- amorphous phase of InGaZnO₄ (270 K/ps quench), In atom (bonded to 5 O; 2.57 Å from the defect) at an O vacancy (charge +2; the missing O was bonded to 2 In and 1 Zn; nearest metals Zn at 2.0 Å, In at 2.5 Å, In at 2.6 Å, Zn at 2.8 Å and Zn at 3.0 Å): r²SCAN (remark: such values missed their lab check, which had only other elements; a learned potential made the glass; includes a lasting rearrangement of the glass) quadrupole coupling C_Q of ¹¹⁵In -351 MHz, field-gradient asymmetry η 0.80